Calculated properties

Calculations on an isolated neutral W–Pb atom pair (lowest electronic state found, relative to the separate atoms) with scalar-relativistic MP2 (remark: not checked against measurements; lacks spin-orbit coupling, which matters here) yield an interaction potential at an internuclear distance of 1.2 Å of 145.6 eV, an interaction potential at an internuclear distance of 1.3 Å of 96.20 eV, an interaction potential at an internuclear distance of 1.4 Å of 63.57 eV, an interaction potential at an internuclear distance of 1.5 Å of 41.56 eV, an interaction potential at an internuclear distance of 1.6 Å of 26.94 eV and an interaction potential at an internuclear distance of 1.8 Å of 10.83 eV.